First-principles data

Within r2SCAN+rVV10, Tl$_{2}$PbHgSe$_{4}$ (I$\bar{4}$2m) is found to have a rigidity modulus of 14 GPa and a modulus of elasticity in tension of 38 GPa. Within DFT (r2SCAN), Ba$_{2}$Rh$_{2}$Ir$_{2}$B (Imm2) is found to have a rigidity modulus of 33 GPa and a modulus of elasticity in tension of 91 GPa. Within DFT-PBE, TaSiAs (P4/nmm) is found to have a rigidity modulus of 103.3 GPa and a modulus of elasticity in tension of 255 GPa. Within r2SCAN+rVV10, tetragonal TiNiCu4Se4 (I-4) is found to have a rigidity modulus of 29 GPa and a modulus of elasticity in tension of 78 GPa. Within DFT (r2SCAN), Ti$_{2}$VB$_{6}$ (P6/mmm) is found to have a rigidity modulus of 260 GPa and a modulus of elasticity in tension of 591 GPa. Eu$_{3}$TlO (Pm$\bar{3}$m) was studied in DFT (r2SCAN), where its rigidity modulus equals 28.1 GPa and its modulus of elasticity in tension equals 71 GPa. Within r2SCAN+U, monoclinic FePO$_{4}$ (P2$_{1}$/c) is found to have a rigidity modulus of 31 GPa and a modulus of elasticity in tension of 79 GPa. La3HgN (Imma) was studied in DFT (r2SCAN), where its rigidity modulus equals 29 GPa and its modulus of elasticity in tension equals 76 GPa. BaZrB$_{2}$O$_{6}$ (C2) was studied in DFT (r2SCAN), where its rigidity modulus equals 81 GPa and its modulus of elasticity in tension equals 207 GPa. Within DFT (r2SCAN), VRe$_{4}$N$_{3}$ (P$\bar{6}$m2) is found to have a rigidity modulus of 234 GPa and a modulus of elasticity in tension of 589 GPa. beta-PbTeO$_{3}$ was studied in DFT (r2SCAN), where its rigidity modulus equals 21 GPa and its modulus of elasticity in tension equals 53 GPa. Within DFT-PBE, Nb$_{7}$B$_{4}$C$_{4}$ (Immm) is found to have a rigidity modulus of 190.2 GPa and a modulus of elasticity in tension of 466 GPa. HP-clinoenstatite MgSiO$_{3}$ was studied in DFT (r2SCAN), where its rigidity modulus equals 84.1 GPa and its modulus of elasticity in tension equals 205 GPa. In experiments on MgSiO3 (perovskite, Pnma), the shear modulus is 184 GPa (isotropic aggregate value). In experiments on MgSiO3 (phase not stated), the Young's modulus is 90 GPa (ceramic). Within DFT (r2SCAN), La$_{3}$Ni$_{2}$Pd$_{2}$Zn$_{4}$ (Immm) (nonmagnetic calculation) is found to have a rigidity modulus of 16 GPa and a modulus of elasticity in tension of 45 GPa. Ti$_{2}$InC MAX phase was studied in DFT (r2SCAN), where its rigidity modulus equals 106.1 GPa and its modulus of elasticity in tension equals 253 GPa. Li$_{2}$WO$_{4}$-IV was studied in DFT (r2SCAN), where its rigidity modulus equals 51.5 GPa and its modulus of elasticity in tension equals 127 GPa. tetragonal Nb$_{5}$Ge$_{3}$ was studied in DFT (r2SCAN), where its rigidity modulus equals 102 GPa and its modulus of elasticity in tension equals 260 GPa. Within DFT (r2SCAN), tetragonal HgCdB4O8 (P-4) is found to have a rigidity modulus of 85 GPa and a modulus of elasticity in tension of 223 GPa. Tl$_{2}$HgO$_{2}$ (C2/m) was studied in r2SCAN+rVV10, where its rigidity modulus equals 13 GPa and its modulus of elasticity in tension equals 33 GPa. Within r2SCAN+rVV10, Tl$_{2}$Pb$_{6}$Te$_{7}$ (Fm$\bar{3}$m) is found to have a rigidity modulus of 14 GPa and a modulus of elasticity in tension of 36 GPa. TaCrB$_{3}$ (Cmcm) (nonmagnetic calculation) was studied in DFT-PBE, where its rigidity modulus equals 211 GPa and its modulus of elasticity in tension equals 512 GPa. Within DFT (r2SCAN), LiBiF$_{6}$ (R$\bar{3}$) is found to have a rigidity modulus of 19 GPa and a modulus of elasticity in tension of 43 GPa. CsBiF$_{6}$ (Fm$\bar{3}$m) was studied in DFT (r2SCAN), where its rigidity modulus equals 3 GPa and its modulus of elasticity in tension equals 9 GPa. Within DFT (r2SCAN), Cu$_{2}$S (C2/c) is found to have a rigidity modulus of 20 GPa and a modulus of elasticity in tension of 54 GPa. Within r2SCAN+rVV10, Cs$_{3}$NaPb$_{8}$O$_{18}$ (P6$_{3}$/mmc) is found to have a rigidity modulus of 15 GPa and a modulus of elasticity in tension of 39 GPa. CaCo$_{2}$P$_{2}$ (I4/mmm) (nonmagnetic calculation) was studied in DFT (r2SCAN), where its rigidity modulus equals 79 GPa and its modulus of elasticity in tension equals 187 GPa. Within DFT-PBE, CuS2 (Pa-3) is found to have a rigidity modulus of 32 GPa and a modulus of elasticity in tension of 84 GPa. Within DFT (r2SCAN), YNi$_{2}$B$_{2}$ (I4/mmm) is found to have a rigidity modulus of 93.8 GPa and a modulus of elasticity in tension of 226 GPa. Within r2SCAN+rVV10, ordered HgI$_{0.5}$Br$_{1.5}$ (Pmc2$_{1}$) is found to have a rigidity modulus of 6 GPa and a modulus of elasticity in tension of 15 GPa. CuBe$_{3}$ (P3m1) was studied in DFT-PBE, where its rigidity modulus equals 115 GPa and its modulus of elasticity in tension equals 268 GPa. TaI$_{2}$Br$_{3}$ (C2/m) was studied in r2SCAN+rVV10, where its rigidity modulus equals 6 GPa and its modulus of elasticity in tension equals 16 GPa. Within r2SCAN+rVV10, Tl$_{4}$HgTe$_{3}$ (Iba2) is found to have a rigidity modulus of 11 GPa and a modulus of elasticity in tension of 28 GPa.